With r2SCAN+rVV10, we obtain for CO on the bare Ta-terminated θ-TaN(0001) surface (adsorbed as the whole molecule, 1.12 per square nanometre) (remark: a lower site may have been missed; the surface is metastable, as it has a lower form) a deformation energy of the surface of 0.19 eV, an adsorbate deformation energy of 2.03 eV, an interaction energy between the distorted adsorbate and distorted surface of -5.50 eV, an E_ads,nl (nonlocal dispersion part of the adsorption energy) of -0.21 eV, a change in vibrational zero-point energy (ZPE) due to adsorption of 0.06 eV and a highest normal-mode wavenumber of the adsorbate in the harmonic approximation of 1115 1/cm.